{"compound": "rock-salt yttrium monosulphide", "space_group": "#225", "system": "+2% uniaxial strain along [110], other dimensions held", "method": "PET-OMat-S (machine-learned potential)", "remark": "without LO-TO splitting", "highest zone-center phonon [cm⁻¹]": 282}